Computed values

Si(100)-(2×1), with one NH2 and one H on each dimer, and every NH2 on the same side of the row, reaction N-H* + Zr(NMe2)4 → N-Zr(NMe2)3* + HNMe2 (first ligand exchange), 1.18 nm² cell by r²SCAN+rVV10 (remark: not checked against measurements) => pre-reaction adsorption energy (negative = energetically favorable) -0.99 eV, E(separated products) − E(separated reactants) -0.56 eV, net energy change from isolated reactants to isolated products at the most favorable site examined -0.79 eV, relative energy of the adsorbed product state before desorption (separated reactants = 0) -1.27 eV, energy required to desorb the gaseous product 0.71 eV
clean (10-10) facet of wurtzite-phase ZnO, reaction SiMe3(NMe2) → SiMe3* + NMe2* (dissociative adsorption), 1.34 nm² supercell by r²SCAN+rVV10 (remark: not checked against measurements) => ΔE_ads before reaction (negative if bound) -1.67 eV, reaction energy at the most stable site found, from separated reactants to product -1.72 eV
a-SiO2 surface at a coverage of 4.1 Si-CH3 nm⁻², etch step (*O)3Si(CH3) + HCl(g) → (*O)3SiCl + CH4(g) (HCl replacing CH3), at the Si atom initially coordinated to three O at 1.62, 1.64 and 1.67 Å and one C at 1.85 Å, breaking the 1.85 Å bond, 1.45 nm² supercell by rev-vdW-DF2//r²SCAN+rVV10 (remark: not checked against measurements; one patch of a glass that a learned potential made; one site of one small amorphous model) => energy of adsorption before reaction (negative = favourable) -0.31 eV
β-Si3N4(0001) terminated with 6.0 NH2 and 6.0 NH groups per nm², reaction Hf-N-H* + WF6 → Hf-N-WF5* + HF (next cycle's ligand exchange; following N-H* + HfCl4 → N-HfCl3* + HCl and then N-HfCl3* + NH3 → N-HfCl2(NH2)* + HCl and then N-HfCl2(NH2)* + NH3 → N-HfCl(NH2)2* + HCl and then N-HfCl(NH2)2* + NH3 → N-Hf(NH2)3* + HCl; the grafted Hf is bonded to one N and two NH2 of the surface), 1.50 nm² supercell by RPBE//r²SCAN+rVV10 (remark: not checked against measurements) => ΔE_ads before reaction (negative if bound) -0.04 eV
otherwise hydrogen-covered 4H-SiC(11-20), reaction SiH2Cl2(g) → SiHCl2* + H* (dissociative adsorption; SiHCl2 goes to the C atom and H to the Si atom) at two bonded surface atoms (bare Si and bare C), 1.07 nm² supercell by RPBE//r²SCAN+rVV10 (remark: not checked against measurements) => ΔE_ads before reaction (negative if bound) 0.22 eV, reaction energy from separated reactants to product -1.33 eV
hydroxylated monoclinic HfO2(-111), with 2.3 terminal OH and 2.3 bridging OH per nm², etch step *Hf + *OH + HCl(g) → *Hf-Cl + H2O(g) (HCl turning OH into H2O), 1.31 nm² cell by ωB97M-V//r²SCAN+rVV10 (remark: not checked against measurements) => adsorption energy of the reactant in the initial state, negative when bound -0.59 eV, minimum ΔE_rxn over the sites sampled (separated reactants → separated products) -0.50 eV
otherwise H-covered Ge(001)-2×1, reaction SiH3Cl(g) → SiH3* + Cl* (dissociative adsorption) at the two atoms of one dimer (bare Ge and bare Ge), 2.56 nm² cell by HSE06-D3(BJ)//r²SCAN+rVV10 with a ωB97M-V cluster correction (remark: not checked against measurements) => ΔE_ads before reaction (negative if bound) -0.50 eV, reaction energy from separated reactants to product -1.68 eV
clean Si0.5Ge0.5(001)-2×1, reaction GeH4(g) → GeH3* + H* (dissociative adsorption) at the two atoms of one dimer (bare Si and bare Si), 2.46 nm² cell by HSE06-D3(BJ)//r²SCAN+rVV10 (remark: not checked against measurements; one random arrangement of the alloy) => ΔE_ads before reaction (negative if bound) -0.46 eV, reaction energy from separated reactants to product -2.38 eV
α-AlF3(01-12) carrying one AlF3 adspecies, ligand transfer F* + Al(CH3)3 → CH3* + AlF(CH3)2, which hands CH3 to the added Al atom (originally bonded to 5 F), 1.92 nm² supercell by HSE06-D3(BJ)//r²SCAN+rVV10 (remark: not checked against measurements) => adsorption energy of the reactant in the initial state, negative when bound -1.84 eV, E_rxn, isolated reactants to isolated products -0.33 eV, reaction energy with products still adsorbed, relative to the separated reactants -2.35 eV, energy change on desorption of the gaseous product 2.01 eV
bare β-Ga2O3(010), ligand transfer O* + SO2Cl2 → O-SO2Cl* + Cl*, which hands Cl to a top Ga atom (originally bonded to 3 O), 1.37 nm² cell by RPBE//r²SCAN+rVV10 (remark: not checked against measurements; the surface is metastable, as it has a lower form) => adsorption energy of the reactant in the initial state, negative when bound 0.11 eV, reaction energy relative to the separated reactants -2.27 eV
bare hexagonal La2O3(0001), reaction Hf(NMe2)4 → Hf(NMe2)3* + NMe2* (dissociative adsorption), 1.20 nm² cell by RPBE//r²SCAN+rVV10 (remark: not checked against measurements) => ΔE_ads before reaction (negative if bound) 0.50 eV, reaction energy from separated reactants to product 0.95 eV, reaction energy at the most stable site found, from separated reactants to product 1.07 eV